Computed values

amorphous InGaZnO4 of low density (4.75 g/cm³), O atom (bonded to 1 In and 2 Ga at 1.84 to 2.14 Å), defect-free, quenched sample 5 by r2SCAN (remark: such values missed their lab check; a learned potential made the glass) -> C_Q (e²qQ/h) of ¹⁷O 2.85 MHz, η (EFG) 0.72